First-principles data

formula & case & theory & remark & charge state stable throughout the band gap of In0.5Ga0.5As [e] \\
\hline
oxygen vacancy near the interface between Al2O3 and As-terminated In0.5Ga0.5As(001) & 3.0 Å into the amorphous Al2O3 from interface 2, the lower As-terminated (001) face of In0.5Ga0.5As against Al2O3, at a site bonded to 3 Al & HISS & one site in one model; shallow levels aren't counted; includes a wider rearrangement of the stack & 0.00 \\